First-principles data

| Compound | Space group | System | Method | Remark | Result |
|---|---|---|---|---|---|
| amorphous In-Zn oxide (In:Zn = 1:3) | - | O atom (bonded to 1 In and 3 Zn at 1.98 to 2.33 Å), defect-free, quenched sample 5 | HSE06 on r2SCAN geometries | such values missed their lab check; a learned potential made the glass | oxygen-17 quadrupolar coupling C_Q 2.81 MHz |
| gas-phase dissociation MnCp(CO)2(NCMe) → MnCp(CO)2 + MeCN | - | NCMe: acetonitrile | r2SCAN-D4//ωB97X-D3(BJ) | not checked against measurements; the double hybrid and the other functionals disagree; a ground state's spin is unsure | 0 K bond dissociation energy 1.40 eV |
| wurtzite GaN | P63mc | B on Ga's site next to F on N's site, charge +1, spin 1/2, about C1 symmetry, nucleus: B with 3 N at 1.53 Å, part of the defect, 3.71 Å from the atom with the most spin | HSE06 | this charge is never the stable one; in a test radical the isotropic part was over 25% off the all-electron value | isotropic ¹¹B hyperfine coupling constant -0.47 MHz; axial part b of the boron-11 hyperfine tensor (where A∥ = a + 2b) 0.54 MHz |
| gaseous Ge2H4 | - | name: digermene | G0W0@ωB97X-D3(BJ)//ωB97X-D3(BJ) | - | binding energy of the occupied level numbered 1 from the HOMO, degenerate sets counted once 8.1 eV; binding energy of the occupied level numbered 2 from the HOMO, degenerate sets counted once 11.3 eV; binding energy of the occupied level numbered 3 from the HOMO, degenerate sets counted once 12.1 eV; binding energy of the occupied level numbered 4 from the HOMO, degenerate sets counted once 12.8 eV; binding energy of the occupied level numbered 5 from the HOMO, degenerate sets counted once 16.6 eV; binding energy of the occupied level numbered 6 from the HOMO, degenerate sets counted once 18.9 eV |
| a 2-atom Sb cluster on bare NiAl(110) | - | lowest form found, unreacted with the surface | RPBE | the same calculation in r2SCAN+rVV10 missed its lab check | per-atom dissociation energy of the supported cluster into isolated adatoms 0.05 eV; adatom detachment energy (one atom, final state an isolated adatom) 0.09 eV; average energy per atom needed to remove all atoms of the cluster from the surface to vacuum as free atoms 3.03 eV |
| α-cristobalite SiO2(101) with 4.9 Q³ silanols/nm² | - | N atom (in C8H24N4O3Ta; bonded to 2 C and Ta; accepting an H bond from O; N-C 1.46 Å, N-Ta 1.99 Å) of the adsorbed product of the step O-Ta(NMe2)4* + O3 → O-Ta(NMe2)3(NMeCH2-OOOH)* (earlier: Ta(NMe2)5 binds at O-H and loses NMe2 as HNMe2), θ = 0.61 nm⁻² | HSE06 ΔSCF on r2SCAN+rVV10 geometries | not checked against measurements; the product may have lower forms | N 1s BE shift, ref. N bonded to 2 C and Ta in gaseous Ta(NMe2)5, averaged over 5 such atoms 1.23 eV |
| zincite (ZnO) | - | Te(O), net magnetization 1 μB (q = +1), 0 μB (q = 0) | DD-r2SCAN | - | ε(+/0) − Ev 1.29 eV; donor ionization energy (+/0) 2.06 eV |
| In-Ga-Zn oxide (amorphous, 2:2:1 metal atomic ratio) | - | O atom (of a hydroxyl; neighbours Ga at 1.88 Å (which has 4 O), Ga at 1.96 Å (4 O); H at 0.991 Å; 0.99 Å from the defect) at interstitial H (charge +1; as a hydroxyl; nearest metals Ga at 2.4 Å, Ga at 2.4 Å, In at 2.9 Å, In at 3.1 Å and Ga at 3.1 Å) | r2SCAN with half a core hole | such values missed their lab check; a learned potential made the glass | chemical shift of the O K absorption edge onset vs. the same atom with the defect absent 2.34 eV; ΔE_centroid (O K-edge XAS, relative to the same atom without the defect) 1.38 eV |
| Ni2Si | Pnma | Pt migration by the vacancy mechanism, on Ni's site, paired with a vacancy of Ni, axes b < a < c | r2SCAN | - | net atomic charge of Pt from Bader analysis, lowest-energy state -1.14 e; magnetic moment of Pt in the lowest-energy state 0 μ_B; relaxation volume Ω_rel of the lowest-energy state 2.4 Å^3; minimum Pt-Si distance in the ground state 2.38 Å; minimum Pt-Ni distance in the ground state 2.62 Å |
| 3C-SiC | - | Mg(Si), 3C polytype, charge 0, spin 1, about C3v symmetry, nucleus: Mg with 4 C at 2.04 to 2.14 Å, part of the defect, 2.13 Å from the atom with the most spin | r2SCAN on HSE06 geometries | the isotropic part lacks core polarization | isotropic hyperfine constant a(²⁵Mg) 5.78 MHz; anisotropic ²⁵Mg hyperfine coupling constant b (A∥ = a + 2b) 1.67 MHz |
| CH4* → CH3* + H* on Si-terminated NiSi2(111) with 5.2 CH3 nm⁻² preadsorbed | - | supercell area of 1.15 nm² | r2SCAN+rVV10//rev-vdW-DF2 | the same calculation in rev-vdW-DF2 missed its lab check on clean surfaces' barriers | energy barrier for the surface reaction from the adsorbed initial state 1.65 eV; reverse activation energy relative to the separately adsorbed products 1.94 eV; TS energy vs. gas-phase reactant 1.50 eV; ΔΔE_TS (covered − clean, each vs. gas phase) 0.04 eV |
| Ru | Fm-3m, #225 | (110) biaxial tension, equal in-plane strains, zero out-of-plane normal stress | r2SCAN | past the first instability in r2SCAN | Ru–Ru distance for the most elongated neighbor pair under 15% biaxial strain 3.078 Å; Ru–Ru distance for the most elongated neighbor pair under 16% biaxial strain 3.104 Å |
| orthorhombic (Pca2_1) Hf0.5Zr0.5O2(111) ferroelectric capacitor with Ru(0001) electrodes at zero bias | - | 6 cation planes thick, ordered alloy, hcp Ru strained to fit the film, abrupt single-domain model, polarization counted from cubic fluorite, with Sc in place of all the outermost cations and 1/2 O removed for each outermost cation at its top interface, polarized toward the top interface | RPBE on r2SCAN+rVV10 geometries | not checked against measurements | ΔΦBn (top interface, vs. stoichiometric interface) 0.12 eV |
| (10-14) MnCl2 surface | - | reaction Mn* + Cl* + CH3COOH(g) → Mn(CH3COO)* + HCl(g) at a top Mn atom (originally bonded to 5 Cl), 1.58 nm² supercell | RPBE//r2SCAN+rVV10 | not checked against measurements | reaction energy of ligand uptake 0.58 eV |
| In-Ga-Zn oxide (amorphous, 3:1:1 metal atomic ratio) | - | O atom (neighbours In at 2.11 Å (which has 6 O), In at 2.11 Å (5 O), In at 2.17 Å (6 O), In at 2.58 Å (4 O); 3.72 Å from the defect) at an O vacancy holding one H (charge -1; as H on metal; the missing O was bonded to 2 In and 2 Zn; nearest metals Zn at 1.9 Å, In at 2.2 Å, In at 2.3 Å, Zn at 2.3 Å and Zn at 3.0 Å) | HSE06 on r2SCAN geometries | such values missed their lab check; a learned potential made the glass; it may ionize in a larger cell; metals trap two of the electrons, and in HSE06 such forms are almost never as stable as charge +1 | oxygen-17 quadrupolar coupling C_Q -1.71 MHz; quadrupolar asymmetry 0.26 |
| amorphous Al2O3 with an amorphous HfO2 overlayer | - | Hf atom (bonded to 6 O at 1.99 to 2.23 Å; 4.7 Å from the defect's centre; 1.6 Å into the amorphous HfO2 from the interface) at an O vacancy with added H (charge +3; 1.2 Å into the amorphous HfO2 from the interface) in a stack | HSE06 ΔSCF | atoms' shifts narrowly missed their lab check; one small model of the interface; includes a wider rearrangement of the stack; atoms move off their sites; the passivant doesn't stay bonded at the defect; the frozen core made Hf's shifts 21% too large in test molecules | Hf 4f binding energy shift relative to the average inside the defect-free amorphous HfO2 0.36 eV |
| amorphous HfO2 with a surface fluorine density of 6.7 nm⁻² | - | surface Hf atom (bonded to 6 O, and to F of the adsorbate; 3.8 Å below the adsorbate-free surface's top heavy atom; one of 2 alike) beside reacted NF3 (split into NO (with O from the slab, with no bond to the surface) and 3 × F (on Hf)), θ = 0.84 nm⁻² | PBEsol ΔSCF on r2SCAN+rVV10 geometries | its lab check passed, but had no case like this; one small patch, and a learned potential made the glass; the surface is metastable, as it has a lower form; other products may be lower; less sure for a transition metal in a compound | Hf 4f7/2 binding energy shift relative to the substrate peak 0.55 eV |
| Si dangling bond with two Si and one O back bonds near the Si(001)/Al2O3 interface | - | 0.6 Å into the Si from interface 2, the lower (001) face of Si against Al2O3, total charge 0, reaction: Si• + NH3 → Si-NH2 + H | r2SCAN | one path at one site in one model; the bonds that change differ from those named; the released atom ends up bonded, not free; not checked against measurements | transition-state energy relative to the isolated neutral dangling bond and gas-phase NH3 0.57 eV; final-state energy on the reaction path, measured from the unreacted neutral dangling bond and isolated NH3 -0.45 eV |
| InN(0001) with co-adsorbed H on surrounding sites | - | reaction H2O(g) + CH3* → OH* + CH4(g) (exchange with a surface group; the molecule's H atom bonds to the surface group's C atom, and the rest of the molecule stays on the surface) at a surface In atom, θ_H = 0.75 ML, neighbouring In site occupied by H, cell area 1.30 nm² | r2SCAN+rVV10 | not checked against measurements | surface reaction barrier from the adsorbed reactant, E_act 0.73 eV; transition-state energy relative to the separated reactants -0.41 eV; barrier for the back reaction of the adsorbed products 0.56 eV |
| gaseous InMe2(NSi2H6) | - | name: (disilylamido)dimethylindium | G0W0@ωB97X-D3(BJ)//ωB97X-D3(BJ) | not checked against measurements | binding energy of the occupied level numbered 14 from the HOMO, degenerate sets counted once 21.9 eV; binding energy of the occupied level numbered 15 from the HOMO, degenerate sets counted once 23.8 eV; binding energy of the occupied level numbered 16 from the HOMO, degenerate sets counted once 24.4 eV; binding energy of the occupied level numbered 17 from the HOMO, degenerate sets counted once 24.5 eV; binding energy of the occupied level numbered 18 from the HOMO, degenerate sets counted once 25.3 eV |
| pristine Au(111) | - | ordered monolayer of the phosphonic acid C7H9O3P (R-PO(OH)2 → RPO3H* + ½ H2, R = benzyl), coverage 4.58 molecules nm⁻², 2 per surface cell | BEEF-vdW on rev-vdW-DF2 geometries | not checked against measurements; without the herringbone reconstruction | ΔE_rxn per molecule (vs uncoated surface + gas, negative if favourable) -0.19 eV; φ (uncoated substrate) 5.38 eV |
| 2H-WS2 | - | C(S), 2H polytype, at the measured lattice, charge -2, C3v symmetry, atom: the defect's C, with 3 W as neighbours | r2SCAN | - | highest local vibrational mode (LVM) frequency with only this atom allowed to move 637 cm⁻¹; single-atom vibrational frequency along the axis of intermediate stiffness with all other atoms frozen 626 cm⁻¹; Einstein wavenumber along the softest principal axis (all other atoms fixed) 601 cm⁻¹ |
| restructured C54 TiSi2(001) with 15.3 O nm⁻² adsorbed on the initially bare surface | - | 1.57 nm² supercell | r2SCAN+rVV10 | a rebuilt layer, which a real surface needn't reach | N_broken (back bonds, per cell) 56 |
| reaction AlH3(N(CH3)3)* → AlH3* + N(CH3)3* on Al-terminated θ-CuAl2(001) precovered with 3.3 (Cp) per nm² | - | supercell area of 1.83 nm² | rev-vdW-DF2 | the barrier may be far too high, as the path may not begin at the reactant's lowest pose; the saddle has no imaginary mode on a rigid slab; the surface itself rearranges; the layer rearranges into a higher form than its reference, and a lower one may exist; the search may have missed a lower arrangement of the layer | Al-N bond length in the transition state (breaking bond) 3.02 Å; net charge on the adsorbate at the saddle point (Bader partitioning) -0.38 e; ZPVE correction to the forward barrier height -0.05 eV |
| Si(100)-(2×1), with one H on each dimer atom | - | etch step (*Si)2(*SiH)Si(NH2) + HCl(g) → (*Si)2SiCl(NH2) + *SiH2 (HCl breaking the Si-Si dimer bond), 1.18 nm² cell | r2SCAN+rVV10 | a proton is already shared or passed in the adsorbed state | ΔE_ZPE, adsorbed reactant to TS -0.18 eV; zero-point energy correction to the adsorption energy prior to reaction 0.17 eV |
| C | Fd-3m | In on C's site, charge +1, spin 1, about C3v symmetry, nucleus: C with 4 C at 1.48 to 1.56 Å, 1.48 Å from the atom with the most spin, mean of 3 alike | DD-PBE0 on HSE06 geometries | - | carbon-13 contact hyperfine coupling -6.88 MHz; dipolar ¹³C hyperfine coupling constant T (A∥ = a_iso + 2T) 1.11 MHz; atomic spin population (Voronoi partitioning) 0.005 electrons |
| beryllium-doped AlP (F-43m) with a dopant concentration of 3.8×10²⁰ atoms/cm³ (1.56% of the aluminum replaced) | - | periodic charge-neutral doping, pristine r2SCAN lattice constants, SOC not included | HSE06 on r2SCAN geometries | this method missed its lab check | computed Δ(EC − EV) on doping for the host-like band edges -0.037 eV |
| gaseous CO(OH)2 | - | name: carbonic acid | binary-encounter-Bethe (BEB) theory on G0W0 levels//ωB97X-D3(BJ) | this method missed its lab check | maximum total electron ionization cross section σ_max 6.84 Å² |
| O interstitial in amorphous In-Ga-Zn-O (In:Ga:Zn = 1:3:6) | - | site in which it sits as a peroxide ion with charge 0, the two O atoms having Zn neighbours at 1.92, 1.95, 2.24 Å and at 1.98, 2.10 Å respectively, Fermi level at E_CBM, μ_O = ½E_tot(O2) | DD-PBE0 | a learned potential made the glass; not checked against measurements, and a related check on crystals missed; one site in one model; includes a lasting rearrangement of the glass | energy of formation for charge state -2 -2.58 eV |
| Pt(CH3)3Cp adsorbed on Si-terminated PtSi(011) (axes b < a < c) precovered with 15.8 Si per nm² | - | supercell area of 1.58 nm² | r2SCAN+rVV10//rev-vdW-DF2 | the same calculation in rev-vdW-DF2 missed its lab check on clean surfaces; the search may have missed a lower arrangement of the layer; it binds differently on the clean surface | coverage-induced change in adsorption energy from the clean surface (positive if weaker) 0.38 eV |
| layered hexagonal Al0.67Sc0.33N co-doped with 4.17 cat% Ca and 4.17 cat% Ti, held flat | - | σ = 0, single SQS configuration, Al28Sc16Ti2Ca2N48 | r2SCAN | the same calculation in HSE06 missed its lab check | computed VBM–CBM gap (counting any defect levels) 1.4 eV |
| gaseous Co(CO)2(NO)(py) | - | name: dicarbonyl(nitrosyl)(pyridine)cobalt | ωB97M-V//ωB97X-D3(BJ) | spin-contaminated | Co 3d contribution to the orbital occupied by the extra electron in the fragmented anion 87 %; Co 4s contribution to the orbital occupied by the extra electron in the fragmented anion 11 %; r_rms of the excess-electron orbital (fragmented anion) 1.0 Å |